Formula; Space group; Method; Computed E_g [eV]
S₄Se₂Sn₃; P1̄, No. 2; LDA; 0.91